Task: estimate the r2SCAN+rVV10 result for triclinic (COS)$_{3}$(CO$_{2}$)$_{14}$ [P1].
Answer: formation energy from the elements -1.22 eV per atom

Task: estimate the DFT-r2SCAN result for cubic Y$_{4}$Rh$_{3}$Pt$_{9}$ [Pm-3m] (remark: the magnetic order is undecided).
Answer: net magnetic moment μ 0.00 μB per atom

Q: What does r2SCAN+U give for orthorhombic LiFeCrO$_{4}$ [Pnma]?
A: The maximum magnetic moment on an individual atom is 3.92 μ_B, the magnetization is 0.00 T and the E(lowest non-FM order) − E(FM) is -118 meV per magnetic atom.

Q: What does DFT-HSE06 give for orthorhombic ZnBe$_{3}$Te$_{4}$ [Pmn2$_{1}$]?
A: The computed energy band gap is 2.59 eV.